We ran LAK on r2SCAN geometries on a Ga atom (bonded to 4 O; 3.31 Å from the defect) at an O vacancy with one H 3.0 Å away (charge -1; as H on metal; the missing O was bonded to 3 Ga; the metals nearest to the vacant site are Ga at 1.0 Å, Ga at 1.8 Å, Ga at 2.5 Å, Ga at 3.0 Å and Ga at 3.2 Å) in Ga2O3 in the amorphous phase (remark: such values missed their lab check; a learned potential made the glass; metals trap two of the electrons; includes a lasting rearrangement of the glass) and found that its NQCC C_Q for Ga-71 is 11.6 MHz.
When a Ga atom (bonded to 5 O at 1.84 to 2.08 Å) in a-GaZnO (Ga:Zn = 5:1) (pristine, quenched model 7) is calculated with r2SCAN with semicore states (remark: such values missed their lab check; a learned potential made the glass), the NQCC C_Q for Ga-71 is 24.1 MHz.
When a Ga atom (bonded to 4 O; 3.12 Å from the defect) at an O vacancy holding one H (charge +1; as H on metal; the missing O was bonded to 2 Ga and 1 Zn; nearest metals Zn at 1.7 Å, Ga at 1.8 Å, Ga at 3.1 Å, Ga at 3.3 Å and Ga at 3.3 Å) in a-GaZnO (Ga:Zn = 2:1) is calculated with LAK on r2SCAN geometries (remark: such values missed their lab check; a learned potential made the glass), the NQCC C_Q for Ga-71 is 14.6 MHz.
We ran LAK on r2SCAN geometries on a Ga atom (bonded to 5 O at 1.90 to 2.14 Å) in a-InGaO (In:Ga = 1:5) (pristine, quenched model 4) (remark: such values missed their lab check; a learned potential made the glass) and found that its NQCC C_Q for Ga-71 is 27.2 MHz.
We ran HSE06 on r2SCAN geometries on a Ga atom (bonded to 5 O; 3.78 Å from the defect) at an O vacancy (charge 0; the missing O was bonded to 1 In and 2 Ga; nearest metals Ga at 1.6 Å, Ga at 1.6 Å, In at 2.3 Å, Ga at 3.5 Å and Ga at 3.8 Å) in amorphous In-Ga-Zn oxide (In:Ga:Zn = 2:3:1) (remark: such values missed their lab check; a learned potential made the glass) and found that its NQCC C_Q for Ga-71 is 18.1 MHz.